Simulation summary

* Fm-3m SrTe(100) on I41/amd LuVO4(110): r2SCAN+rVV10 with HSE06 band edges VBO (SrTe relative to LuVO4) 3.93 eV, CBO (SrTe relative to LuVO4) 1.71 eV
* Fm-3m Cs2TeCl6(100) on Pna21 MgSiN2(010): r2SCAN+rVV10 with HSE06 band edges VBO (Cs2TeCl6 relative to MgSiN2) -0.27 eV, CBO (Cs2TeCl6 relative to MgSiN2) -2.67 eV
* P4mm BaTiO3(100) on R-3m MgAl2Se4(0001): r2SCAN+rVV10 with HSE06 band edges VBO (BaTiO3 relative to MgAl2Se4) -1.77 eV, CBO (BaTiO3 relative to MgAl2Se4) -0.45 eV
* zinc tin phosphide (110)/copper gallium diselenide (110) heterojunction: r2SCAN+rVV10 with HSE06 band edges (remark: not checked against measurements) VBO (ZnSnP2 relative to CuGaSe2) -0.01 eV, CBO (ZnSnP2 relative to CuGaSe2) 0.34 eV
* P-3m1 ThCu2P2(0001) on P21/c La2Si2O7(001): r2SCAN+rVV10 with HSE06 band edges VBO (ThCu2P2 relative to La2Si2O7) 3.35 eV, CBO (ThCu2P2 relative to La2Si2O7) -3.25 eV
* lanthanum indate (001)/rhombohedral copper aluminum oxide (01-12) heterojunction: r2SCAN+rVV10 with HSE06 band edges VBO (LaInO3 relative to CuAlO2) -1.70 eV, CBO (LaInO3 relative to CuAlO2) -0.85 eV
* zinc tin antimonide (110)/CdZnTe2(100) [zincblende (110)] heterojunction: hybrid DFT (HSE06) (remark: not checked against measurements) VBO (ZnSnSb2 relative to CdZnTe2) 0.79 eV, CBO (ZnSnSb2 relative to CdZnTe2) -0.38 eV
* zinc tin arsenide (101)/zinc tin phosphide (101) heterojunction, fit 3: r2SCAN+rVV10 with HSE06 band edges (remark: not checked against measurements) VBO (ZnSnAs2 relative to ZnSnP2) 0.46 eV, CBO (ZnSnAs2 relative to ZnSnP2) -0.61 eV